Calculations on Cd3BeSe4 (#215) with HSE06 hybrid DFT yield an electronic contribution to the dielectric constant of 6.03, a refractive index n of 2.46, a birefringence of 0.000, a reflectivity below the band gap of 0.177 and an electronic polarizability αe of 30.0 Å³ per formula unit.

Calculations on Sr4Mn3O8Cl2 (#139) with r²SCAN+U+rVV10 (remark: without LO-TO splitting) yield a highest optical phonon frequency at Γ of 639 1/cm.

Calculations on hole transport in B1 PbS with r²SCAN with spin–orbit coupling (remark: The undoped crystal's own electrons and holes change the coefficient by 10 μV/K or more up to 10¹⁸ per cm³ at 300 K, up to 10¹⁹ at 600 K and up to 10¹⁹ at 900 K, and the second set's often at heavier doping and lower temperature too. Those values hang on the gap, and on giving electrons and holes the same relaxation time. r2SCAN usually makes a gap too narrow. HSE06 gives these bands a gap of 0.29 eV) yield a Seebeck coefficient at 600 K and a carrier concentration of 1e+18 cm⁻³ of 58 μV/K, a Seebeck coefficient at 600 K and a carrier concentration of 1e+19 cm⁻³ of 201 μV/K and a Seebeck coefficient at 600 K and a carrier concentration of 1e+20 cm⁻³ of 114 μV/K.

Calculations on anatase (TiO2) with r2SCAN meta-GGA yield a heat capacity per unit mass at 300 K of 0.703 J g⁻¹ K⁻¹.

Calculations on RbPd2F5 (Imma) with r2SCAN meta-GGA yield a √⟨u²⟩ per Cartesian component for Rb at 0 K of 0.057 Å, a √⟨u²⟩ per Cartesian component for Pd at 0 K of 0.039 Å and a √⟨u²⟩ per Cartesian component for F at 0 K of 0.070 Å.

Calculations on Sc2Se3 (#11) with r²SCAN+rVV10 yield a Sc-projected mean phonon frequency of 207 1/cm and a Se-projected mean phonon frequency of 142 1/cm.

With HSE06 with spin–orbit coupling, we obtain for conduction-band electrons in low-temperature GeS2 (#43) a Seebeck coefficient at 600 K and a carrier concentration of 1e+18 cm⁻³ of -698 μV/K, a Seebeck coefficient at 600 K and a carrier concentration of 1e+19 cm⁻³ of -499 μV/K, a Seebeck coefficient at 600 K and a carrier concentration of 1e+20 cm⁻³ of -302 μV/K and a Seebeck coefficient at 600 K and a carrier concentration of 1e+21 cm⁻³ of -123 μV/K.

With r2SCAN meta-GGA, we obtain for BaSrTa2O7 (Immm) (at 600 K) a median heat-carrier speed in the most thermally conductive direction of 2.1 km s⁻¹ and a median phonon lifetime (heat-carrying modes, κ_max direction) of 1.5 ps.

With r2SCAN meta-GGA, we obtain for BaZrGe2O7 (C2) (at 300 K) a median MFP of heat-carrying phonons of 16 nm, a thermal-conductivity-weighted median phonon group velocity of 2.7 km s⁻¹ and a median relaxation time of heat-carrying phonons of 4.9 ps.

With r²SCAN+U+rVV10, we obtain for MoSeCl3 (#15) a square root of the a-axis mean-square displacement of Cl at 298 K of 0.143 Å, an rms displacement of Cl along the b axis at 298 K of 0.166 Å and an rms vibrational amplitude of chlorine in the c direction at 298 K of 0.132 Å.

With r2SCAN meta-GGA, we obtain for ordered BeSn0.5Si0.5As2 (#82) an upper limit of the phonon spectrum of 552 1/cm, a frequency of the highest longitudinal optical (LO) mode at the Γ point of 552 1/cm, a phonon band centre of 268 1/cm, a Debye temperature from the mean lattice vibrational frequency of 514 K, a max. phononic bandgap width of 108 1/cm and a zero-point vibrational energy (ZPVE) of 49.8 meV/atom.

With r²SCAN with spin–orbit coupling, we obtain for hole transport in CdZrF6 (#225) a Seebeck coefficient at 300 K and a carrier concentration of 1e+18 cm⁻³ of 755 μV/K, a Seebeck coefficient at 300 K and a carrier concentration of 1e+19 cm⁻³ of 556 μV/K, a Seebeck coefficient at 300 K and a carrier concentration of 1e+20 cm⁻³ of 358 μV/K and a Seebeck coefficient at 300 K and a carrier concentration of 1e+21 cm⁻³ of 162 μV/K.